Relaxed structures from a DFT study of SiH3(NiPr2) adsorbed on hydroxylated monoclinic HfO2(001), with 7.6 bridging OH per nm²

They can include metastable forms and reference structures, such as a clean host or a free molecule. Learned potentials proposed many of the starting structures, and made any amorphous part.

A slab (C6H33Hf32NO72Si), relaxed in r2SCAN+rVV10 with the first 36 atoms held:
145
Lattice="10.179 0 0 0 10.3684 0 0 0 32" pbc="T T F"
H 3.292 1.962 5
H 8.381 1.962 5.001
H 3.289 7.146 5
H 8.379 7.145 5
O 3.831 1.323 5.473
O 8.92 1.323 5.473
O 3.829 6.508 5.472
O 8.919 6.507 5.472
H 0.565 0.193 5.641
H 5.654 0.192 5.641
H 0.564 5.377 5.64
H 5.653 5.374 5.643
O 4.339 3.885 5.775
O 9.429 3.885 5.775
O 4.34 9.069 5.774
O 9.429 9.069 5.774
O 1.188 0.791 6.1
O 6.277 0.791 6.099
O 1.187 5.975 6.099
O 6.276 5.973 6.1
Hf 2.993 4.966 6.691
Hf 8.083 4.966 6.691
Hf 2.994 10.15 6.691
Hf 8.083 10.15 6.691
Hf 5.069 2.405 6.925
Hf 10.159 2.406 6.925
Hf 5.069 7.59 6.924
Hf 10.158 7.59 6.924
O 1.733 3.438 7.218
O 6.823 3.437 7.218
O 1.733 8.621 7.218
O 6.823 8.621 7.218
O 3.591 1.225 8.029
O 8.681 1.225 8.029
O 3.591 6.409 8.028
O 8.681 6.409 8.028
O 4.039 3.888 8.31
O 9.121 3.889 8.315
O 4.035 9.07 8.308
O 9.124 9.07 8.305
O 5.904 1.643 8.833
O 0.812 1.652 8.838
O 0.807 6.835 8.845
O 5.907 6.825 8.835
Hf 2.465 2.775 9.201
Hf 7.548 2.776 9.204
Hf 2.465 7.953 9.198
Hf 7.556 7.953 9.201
Hf 9.792 0.215 9.648
Hf 4.694 0.217 9.65
Hf 4.709 5.398 9.659
Hf 9.787 5.4 9.662
O 1.305 4.274 9.93
O 6.382 9.437 9.94
O 1.307 9.453 9.927
O 6.393 4.261 9.961
O 3.127 1.326 10.594
O 8.216 1.326 10.591
O 3.133 6.509 10.601
O 8.21 6.511 10.624
O 3.628 3.837 10.869
O 8.711 3.841 10.881
O 3.621 9.019 10.871
O 8.713 9.014 10.856
O 0.347 0.879 11.533
O 5.453 0.905 11.519
O 5.458 6.088 11.544
O 0.346 6.063 11.551
Hf 2.055 4.94 11.814
Hf 7.159 4.952 11.85
Hf 2.049 10.126 11.81
Hf 7.152 10.145 11.79
Hf 4.293 2.398 12.266
Hf 9.381 2.403 12.269
Hf 4.267 7.571 12.266
Hf 9.37 7.579 12.28
O 0.895 3.458 12.571
O 5.973 3.493 12.617
O 0.866 8.664 12.59
O 5.929 8.71 12.63
O 2.716 1.269 13.159
O 7.797 1.287 13.16
O 2.696 6.456 13.171
O 7.78 6.474 13.256
O 3.182 3.94 13.425
O 3.165 9.12 13.434
O 8.252 9.152 13.382
O 8.303 3.956 13.46
O 10.085 1.761 14.25
O 4.998 1.743 14.25
O 4.984 6.934 14.258
O 10.071 6.977 14.271
Hf 1.688 2.732 14.509
Hf 6.78 2.731 14.525
Hf 1.674 7.95 14.544
Hf 6.724 7.998 14.483
Hf 3.744 0.205 14.782
Hf 8.834 0.204 14.764
Hf 3.722 5.391 14.791
Hf 8.903 5.406 14.859
O 0.557 4.42 15.178
O 5.523 4.347 15.316
O 0.522 9.63 15.255
O 5.561 9.592 15.337
O 7.423 1.21 15.698
O 2.39 1.273 15.712
H 6.142 5.019 15.666
O 2.396 6.49 15.725
H 1.131 10.272 15.682
H 6.212 10.252 15.688
H 1.11 4.98 15.758
O 7.273 6.412 15.806
O 8.062 8.934 15.83
O 8.041 3.77 15.902
O 2.894 3.83 15.986
O 2.932 9.025 16.001
H 3.486 8.366 16.428
H 3.437 3.201 16.466
H 9.213 5.894 16.779
H 8.202 8.639 16.785
H 7.985 3.67 16.857
H 0.115 7.602 17.155
Si 7.688 6.397 17.475
H 6.29 6.804 17.887
H 9.867 10.042 17.89
H 1.333 9.41 17.998
H 7.728 5.061 18.167
N 8.526 7.77 18.204
C 10.01 7.881 18.173
H 7.213 10.172 18.298
C 0.323 9.312 18.398
H 5.982 8.914 18.462
H 0.217 5.886 18.927
H 1.608 6.975 19.002
C 6.807 9.414 18.972
C 0.524 6.915 19.125
C 7.883 8.415 19.39
H 0.361 9.578 19.456
H 8.674 8.987 19.876
H 6.404 9.921 19.852
H 6.49 6.88 20.072
H 0.287 7.155 20.165
C 7.364 7.424 20.433
H 8.134 6.699 20.7
H 7.073 7.959 21.339

A slab (C6H33Hf32NO72Si), relaxed in r2SCAN+rVV10 with the first 36 atoms held:
145
Lattice="10.179 0 0 0 10.3684 0 0 0 32" pbc="T T F"
H 3.292 1.962 5
H 8.381 1.962 5.001
H 3.289 7.146 5
H 8.379 7.145 5
O 3.831 1.323 5.473
O 8.92 1.323 5.473
O 3.829 6.508 5.472
O 8.919 6.507 5.472
H 0.565 0.193 5.641
H 5.654 0.192 5.641
H 0.564 5.377 5.64
H 5.653 5.374 5.643
O 4.339 3.885 5.775
O 9.429 3.885 5.775
O 4.34 9.069 5.774
O 9.429 9.069 5.774
O 1.188 0.791 6.1
O 6.277 0.791 6.099
O 1.187 5.975 6.099
O 6.276 5.973 6.1
Hf 2.993 4.966 6.691
Hf 8.083 4.966 6.691
Hf 2.994 10.15 6.691
Hf 8.083 10.15 6.691
Hf 5.069 2.405 6.925
Hf 10.159 2.406 6.925
Hf 5.069 7.59 6.924
Hf 10.158 7.59 6.924
O 1.733 3.438 7.218
O 6.823 3.437 7.218
O 1.733 8.621 7.218
O 6.823 8.621 7.218
O 3.591 1.225 8.029
O 8.681 1.225 8.029
O 3.591 6.409 8.028
O 8.681 6.409 8.028
O 4.032 3.886 8.315
O 9.124 3.888 8.313
O 4.035 9.072 8.309
O 9.123 9.072 8.311
O 0.814 1.645 8.836
O 5.904 1.644 8.835
O 0.815 6.827 8.836
O 5.903 6.828 8.835
Hf 2.461 2.772 9.205
Hf 7.553 2.771 9.202
Hf 2.463 7.956 9.201
Hf 7.552 7.955 9.202
Hf 4.699 0.217 9.655
Hf 9.787 0.217 9.655
Hf 4.699 5.401 9.655
Hf 9.792 5.401 9.657
O 6.389 4.259 9.943
O 1.297 9.444 9.943
O 6.387 9.445 9.944
O 1.299 4.258 9.953
O 3.128 1.327 10.599
O 8.218 1.327 10.597
O 3.129 6.51 10.597
O 8.22 6.51 10.598
O 3.622 3.839 10.886
O 8.716 3.837 10.878
O 3.622 9.021 10.868
O 8.71 9.023 10.874
O 0.36 0.903 11.535
O 5.446 0.9 11.537
O 0.361 6.083 11.539
O 5.451 6.083 11.53
Hf 7.143 4.944 11.818
Hf 2.06 4.95 11.829
Hf 2.056 10.135 11.815
Hf 7.144 10.133 11.817
Hf 4.284 2.4 12.278
Hf 9.383 2.402 12.274
Hf 4.291 7.582 12.266
Hf 9.368 7.58 12.271
O 0.873 3.501 12.632
O 5.957 3.494 12.615
O 0.855 8.69 12.616
O 5.954 8.686 12.617
O 2.707 1.285 13.176
O 7.808 1.279 13.169
O 2.717 6.474 13.171
O 7.788 6.461 13.172
O 8.264 3.944 13.437
O 3.172 9.139 13.416
O 8.258 9.129 13.437
O 3.181 3.961 13.464
O 4.995 1.758 14.271
O 10.094 1.758 14.283
O 4.994 6.946 14.262
O 10.064 6.95 14.263
Hf 6.768 2.752 14.533
Hf 1.673 7.935 14.518
Hf 6.762 7.943 14.543
Hf 1.682 2.765 14.557
Hf 3.752 0.197 14.781
Hf 8.838 0.208 14.787
Hf 3.738 5.418 14.825
Hf 8.829 5.395 14.789
O 0.472 4.4 15.331
O 5.576 4.377 15.306
O 0.479 9.586 15.338
O 5.605 9.618 15.301
O 2.402 1.279 15.726
O 7.479 1.278 15.717
H 1.105 5.079 15.679
O 2.259 6.403 15.681
O 7.478 6.47 15.726
H 1.123 10.227 15.709
H 6.229 10.262 15.705
H 6.184 4.982 15.776
O 2.966 8.955 15.898
O 2.929 3.844 16.03
O 8.005 3.838 15.997
O 8.026 9.022 15.999
H 3.509 3.182 16.416
H 8.559 3.188 16.436
H 8.586 8.366 16.419
H 3.132 8.618 16.805
H 4.598 6.248 16.931
H 1.027 8.248 17.558
H 5.989 8.095 17.7
H 3.138 0.243 17.977
H 2.424 6.249 18.071
Si 4.968 7.104 18.091
H 4.874 10.261 18.107
C 1.021 7.766 18.536
H 0.202 7.043 18.56
N 3.515 7.931 18.568
C 3.944 0.008 18.673
C 2.34 7.049 18.814
H 5.535 6.169 19.102
H 4.071 0.858 19.347
H 0.801 8.528 19.289
C 3.644 9.11 19.47
H 2.669 9.239 19.946
C 2.33 6.423 20.208
H 5.692 8.862 20.158
H 1.499 5.72 20.293
H 3.255 5.879 20.409
C 4.681 8.909 20.575
H 2.201 7.181 20.984
H 4.5 7.993 21.138
H 4.66 9.75 21.271

A slab (C6H33Hf32NO72Si), relaxed in r2SCAN+rVV10 with the first 36 atoms held:
145
Lattice="10.179 0 0 0 10.3684 0 0 0 32" pbc="T T F"
H 3.292 1.962 5
H 8.381 1.962 5.001
H 3.289 7.146 5
H 8.379 7.145 5
O 3.831 1.323 5.473
O 8.92 1.323 5.473
O 3.829 6.508 5.472
O 8.919 6.507 5.472
H 0.565 0.193 5.641
H 5.654 0.192 5.641
H 0.564 5.377 5.64
H 5.653 5.374 5.643
O 4.339 3.885 5.775
O 9.429 3.885 5.775
O 4.34 9.069 5.774
O 9.429 9.069 5.774
O 1.188 0.791 6.1
O 6.277 0.791 6.099
O 1.187 5.975 6.099
O 6.276 5.973 6.1
Hf 2.993 4.966 6.691
Hf 8.083 4.966 6.691
Hf 2.994 10.15 6.691
Hf 8.083 10.15 6.691
Hf 5.069 2.405 6.925
Hf 10.159 2.406 6.925
Hf 5.069 7.59 6.924
Hf 10.158 7.59 6.924
O 1.733 3.438 7.218
O 6.823 3.437 7.218
O 1.733 8.621 7.218
O 6.823 8.621 7.218
O 3.591 1.225 8.029
O 8.681 1.225 8.029
O 3.591 6.409 8.028
O 8.681 6.409 8.028
O 4.039 3.888 8.31
O 9.121 3.889 8.315
O 4.035 9.07 8.307
O 9.124 9.07 8.306
O 5.903 1.644 8.833
O 0.813 1.65 8.837
O 0.808 6.834 8.844
O 5.907 6.825 8.836
Hf 2.465 2.775 9.201
Hf 7.548 2.776 9.204
Hf 2.464 7.953 9.198
Hf 7.557 7.953 9.202
Hf 4.694 0.217 9.649
Hf 9.791 0.215 9.648
Hf 4.711 5.397 9.659
Hf 9.786 5.401 9.662
O 1.303 4.272 9.931
O 1.304 9.449 9.931
O 6.383 9.438 9.938
O 6.395 4.263 9.961
O 3.127 1.327 10.594
O 8.216 1.326 10.59
O 3.134 6.509 10.599
O 8.21 6.511 10.627
O 3.628 3.837 10.868
O 8.712 3.843 10.883
O 3.619 9.02 10.87
O 8.713 9.013 10.858
O 0.349 0.884 11.532
O 5.453 0.904 11.517
O 0.349 6.069 11.549
O 5.458 6.086 11.546
Hf 2.055 4.94 11.814
Hf 2.048 10.126 11.812
Hf 7.153 10.146 11.788
Hf 7.161 4.953 11.854
Hf 4.293 2.396 12.264
Hf 9.383 2.406 12.27
Hf 4.264 7.57 12.262
Hf 9.37 7.577 12.286
O 0.894 3.463 12.577
O 5.978 3.487 12.612
O 0.859 8.672 12.604
O 5.926 8.711 12.626
O 2.717 1.268 13.159
O 7.804 1.288 13.157
O 2.693 6.457 13.167
O 7.781 6.477 13.262
O 3.183 3.938 13.423
O 3.163 9.12 13.432
O 8.247 9.155 13.382
O 8.305 3.962 13.467
O 5.003 1.735 14.244
O 4.982 6.935 14.248
O 10.087 1.758 14.251
O 10.072 6.973 14.28
Hf 1.689 2.734 14.512
Hf 6.785 2.723 14.516
Hf 6.718 7.996 14.476
Hf 1.674 7.951 14.552
Hf 3.75 0.2 14.781
Hf 8.846 0.196 14.761
Hf 3.725 5.389 14.785
Hf 8.899 5.411 14.885
O 0.551 4.416 15.196
O 5.52 4.334 15.298
O 0.528 9.639 15.274
O 5.577 9.595 15.34
H 6.136 5.013 15.639
O 7.424 1.19 15.69
O 2.399 1.274 15.709
O 2.398 6.482 15.717
H 1.147 10.282 15.687
H 6.23 10.268 15.669
H 1.114 4.983 15.759
O 7.233 6.403 15.799
O 8.095 8.898 15.828
O 8.037 3.754 15.901
O 2.897 3.831 15.985
O 2.942 9.022 15.993
H 3.447 3.201 16.455
H 3.465 8.369 16.466
H 8.318 8.548 16.732
H 9.148 5.896 16.82
H 7.971 3.647 16.855
H 0.7 7.359 17.344
Si 7.516 6.344 17.485
H 6.068 6.677 17.808
H 0.413 9.039 17.826
H 8.164 0.077 18.008
H 7.577 4.992 18.122
C 0.561 8.025 18.196
N 8.267 7.696 18.317
H 6.458 8.708 18.292
H 9.973 5.436 18.847
H 1.487 8.005 18.777
C 9.565 7.566 19.044
C 7.33 8.669 18.951
C 7.91 10.081 19.004
H 7.163 0.394 19.418
C 9.812 6.178 19.63
H 8.796 10.145 19.64
H 9.494 8.248 19.895
H 8.973 5.854 20.248
H 0.529 6.202 20.254
H 6.379 7.224 20.253
C 6.85 8.206 20.324
H 6.12 8.909 20.73
H 7.676 8.141 21.035

A slab (C6H33Hf32NO72Si), relaxed in r2SCAN+rVV10 with the first 36 atoms held:
145
Lattice="10.179 0 0 0 10.3684 0 0 0 32" pbc="T T F"
H 3.292 1.962 5
H 8.381 1.962 5.001
H 3.289 7.146 5
H 8.379 7.145 5
O 3.831 1.323 5.473
O 8.92 1.323 5.473
O 3.829 6.508 5.472
O 8.919 6.507 5.472
H 0.565 0.193 5.641
H 5.654 0.192 5.641
H 0.564 5.377 5.64
H 5.653 5.374 5.643
O 4.339 3.885 5.775
O 9.429 3.885 5.775
O 4.34 9.069 5.774
O 9.429 9.069 5.774
O 1.188 0.791 6.1
O 6.277 0.791 6.099
O 1.187 5.975 6.099
O 6.276 5.973 6.1
Hf 2.993 4.966 6.691
Hf 8.083 4.966 6.691
Hf 2.994 10.15 6.691
Hf 8.083 10.15 6.691
Hf 5.069 2.405 6.925
Hf 10.159 2.406 6.925
Hf 5.069 7.59 6.924
Hf 10.158 7.59 6.924
O 1.733 3.438 7.218
O 6.823 3.437 7.218
O 1.733 8.621 7.218
O 6.823 8.621 7.218
O 3.591 1.225 8.029
O 8.681 1.225 8.029
O 3.591 6.409 8.028
O 8.681 6.409 8.028
O 4.032 3.886 8.314
O 9.125 3.888 8.312
O 4.035 9.072 8.309
O 9.124 9.072 8.311
O 0.814 1.644 8.835
O 5.903 1.646 8.836
O 0.815 6.826 8.835
O 5.902 6.83 8.837
Hf 2.461 2.772 9.205
Hf 7.554 2.77 9.202
Hf 2.464 7.956 9.201
Hf 7.553 7.955 9.202
Hf 4.699 0.217 9.654
Hf 9.787 0.217 9.655
Hf 4.7 5.4 9.655
Hf 9.792 5.4 9.657
O 6.391 4.261 9.941
O 1.296 9.442 9.944
O 6.391 9.449 9.939
O 1.3 4.257 9.954
O 3.128 1.328 10.598
O 8.218 1.327 10.598
O 3.128 6.509 10.599
O 8.221 6.51 10.597
O 3.622 3.839 10.885
O 8.716 3.836 10.877
O 3.622 9.02 10.865
O 8.711 9.022 10.875
O 0.361 0.903 11.534
O 5.444 0.896 11.54
O 0.363 6.084 11.539
O 5.449 6.077 11.532
Hf 2.06 4.95 11.831
Hf 7.144 4.943 11.816
Hf 2.057 10.134 11.813
Hf 7.144 10.131 11.817
Hf 4.285 2.401 12.277
Hf 9.383 2.4 12.275
Hf 4.289 7.58 12.264
Hf 9.373 7.58 12.271
O 0.872 3.5 12.633
O 5.961 3.49 12.612
O 0.855 8.694 12.621
O 5.961 8.672 12.602
O 2.708 1.285 13.174
O 7.808 1.276 13.171
O 2.714 6.474 13.178
O 7.793 6.459 13.169
O 8.265 3.943 13.436
O 3.173 9.139 13.412
O 8.261 9.127 13.44
O 3.182 3.962 13.464
O 4.994 1.763 14.274
O 10.092 1.755 14.284
O 4.995 6.944 14.259
O 10.067 6.95 14.264
Hf 6.769 2.752 14.531
Hf 1.672 7.939 14.527
Hf 6.766 7.936 14.533
Hf 1.682 2.765 14.556
Hf 3.752 0.2 14.774
Hf 8.836 0.206 14.791
Hf 3.737 5.422 14.83
Hf 8.833 5.394 14.788
O 0.478 4.4 15.333
O 5.58 4.377 15.302
O 5.611 9.614 15.266
O 0.475 9.582 15.35
O 2.397 1.276 15.722
O 7.472 1.273 15.72
H 1.106 5.074 15.695
O 2.261 6.412 15.695
O 7.485 6.472 15.721
H 1.12 10.226 15.716
H 6.229 10.266 15.666
H 6.186 4.98 15.777
O 2.974 8.962 15.896
O 2.938 3.839 16.028
O 8.009 3.834 15.995
O 8.014 9.023 16.01
H 3.519 3.169 16.399
H 8.566 3.189 16.437
H 8.589 8.362 16.405
H 4.69 6.312 16.845
H 3.202 8.611 16.785
H 3.946 0.21 17.585
H 5.656 8.596 17.659
H 5.667 0.558 17.893
H 1.366 9.187 18.038
Si 4.099 6.419 18.215
C 4.773 0.064 18.283
H 2.836 5.672 18.321
H 1.2 7.479 18.456
N 3.845 8.111 18.527
C 5.075 8.95 18.518
C 1.42 8.471 18.858
H 5.12 5.787 19.099
H 4.502 0.574 19.21
C 2.797 8.491 19.514
H 0.648 8.72 19.588
H 6.857 9.385 19.648
C 5.942 8.801 19.767
H 3.016 9.521 19.805
H 6.223 7.763 19.946
H 2.504 6.608 20.564
H 5.422 9.179 20.65
C 2.814 7.634 20.781
H 3.805 7.603 21.235
H 2.113 8.034 21.517

A slab (C6H33Hf32NO72Si), relaxed in r2SCAN+rVV10 with the first 36 atoms held:
145
Lattice="10.179 0 0 0 10.3684 0 0 0 32" pbc="T T F"
H 3.292 1.962 5
H 8.381 1.962 5.001
H 3.289 7.146 5
H 8.379 7.145 5
O 3.831 1.323 5.473
O 8.92 1.323 5.473
O 3.829 6.508 5.472
O 8.919 6.507 5.472
H 0.565 0.193 5.641
H 5.654 0.192 5.641
H 0.564 5.377 5.64
H 5.653 5.374 5.643
O 4.339 3.885 5.775
O 9.429 3.885 5.775
O 4.34 9.069 5.774
O 9.429 9.069 5.774
O 1.188 0.791 6.1
O 6.277 0.791 6.099
O 1.187 5.975 6.099
O 6.276 5.973 6.1
Hf 2.993 4.966 6.691
Hf 8.083 4.966 6.691
Hf 2.994 10.15 6.691
Hf 8.083 10.15 6.691
Hf 5.069 2.405 6.925
Hf 10.159 2.406 6.925
Hf 5.069 7.59 6.924
Hf 10.158 7.59 6.924
O 1.733 3.438 7.218
O 6.823 3.437 7.218
O 1.733 8.621 7.218
O 6.823 8.621 7.218
O 3.591 1.225 8.029
O 8.681 1.225 8.029
O 3.591 6.409 8.028
O 8.681 6.409 8.028
O 4.038 3.888 8.31
O 9.121 3.889 8.315
O 4.035 9.07 8.307
O 9.124 9.07 8.305
O 5.903 1.644 8.833
O 0.813 1.65 8.837
O 0.808 6.834 8.844
O 5.907 6.825 8.836
Hf 2.464 2.775 9.201
Hf 7.548 2.776 9.204
Hf 2.464 7.953 9.198
Hf 7.557 7.953 9.202
Hf 4.694 0.217 9.649
Hf 9.791 0.215 9.648
Hf 4.71 5.397 9.659
Hf 9.786 5.401 9.662
O 1.303 4.272 9.931
O 1.304 9.449 9.931
O 6.383 9.438 9.938
O 6.395 4.263 9.961
O 3.127 1.327 10.594
O 8.216 1.326 10.59
O 3.134 6.509 10.599
O 8.21 6.511 10.626
O 3.627 3.837 10.868
O 8.711 3.843 10.883
O 3.619 9.02 10.87
O 8.713 9.013 10.858
O 0.348 0.884 11.532
O 5.453 0.904 11.517
O 0.348 6.069 11.549
O 5.457 6.086 11.546
Hf 2.055 4.94 11.814
Hf 2.047 10.126 11.812
Hf 7.152 10.146 11.788
Hf 7.16 4.953 11.854
Hf 4.292 2.396 12.264
Hf 9.383 2.406 12.27
Hf 4.263 7.57 12.262
Hf 9.37 7.577 12.286
O 0.893 3.463 12.577
O 5.978 3.486 12.611
O 0.858 8.672 12.603
O 5.926 8.711 12.626
O 2.716 1.268 13.159
O 7.803 1.288 13.157
O 2.692 6.457 13.167
O 7.781 6.478 13.262
O 3.182 3.938 13.423
O 3.163 9.12 13.432
O 8.246 9.154 13.382
O 8.304 3.962 13.467
O 5.003 1.734 14.244
O 4.981 6.935 14.248
O 10.086 1.758 14.251
O 10.071 6.972 14.28
Hf 1.688 2.734 14.512
Hf 6.785 2.723 14.516
Hf 6.717 7.996 14.475
Hf 1.673 7.951 14.552
Hf 3.749 0.2 14.781
Hf 8.846 0.196 14.761
Hf 3.724 5.389 14.785
Hf 8.899 5.411 14.885
O 0.549 4.415 15.196
O 5.519 4.333 15.297
O 0.527 9.64 15.272
O 5.576 9.595 15.34
H 6.134 5.013 15.637
O 7.424 1.19 15.69
O 2.398 1.274 15.709
O 2.397 6.483 15.718
H 1.147 10.283 15.686
H 6.23 10.268 15.669
H 1.113 4.982 15.76
O 7.23 6.402 15.798
O 8.094 8.898 15.827
O 8.036 3.754 15.901
O 2.895 3.831 15.985
O 2.941 9.022 15.993
H 3.445 3.201 16.456
H 3.464 8.369 16.466
H 8.307 8.549 16.735
H 9.145 5.899 16.82
H 7.97 3.646 16.855
H 0.682 7.374 17.349
Si 7.507 6.339 17.484
H 6.055 6.658 17.803
H 0.382 9.053 17.825
H 8.122 0.076 18.007
H 7.579 4.988 18.122
C 0.537 8.041 18.2
N 8.245 7.696 18.318
H 6.428 8.694 18.285
H 1.462 8.031 18.782
H 9.966 5.451 18.857
C 7.298 8.662 18.948
C 9.542 7.578 19.048
C 7.865 10.079 19.002
H 7.11 0.385 19.411
C 9.798 6.194 19.638
H 8.746 10.152 19.643
H 9.466 8.263 19.896
H 6.353 7.211 20.246
H 8.96 5.865 20.256
H 0.514 6.225 20.264
C 6.816 8.196 20.318
H 6.079 8.893 20.722
H 7.64 8.137 21.033
